First-principles data

| compound | symmetry | case | theory | remark | Q with thermal equilibrium vacancies (relative to bulk Al) [eV] |
|---|---|---|---|---|---|
| Ta2AlC | P63/mmc | Rh migration by the vacancy mechanism, on Al's site, paired with a vacancy of Al | RPBE on r²SCAN geometries | the same calculation in r2SCAN missed its lab check; diffusion in real samples may be far faster | 3.56 |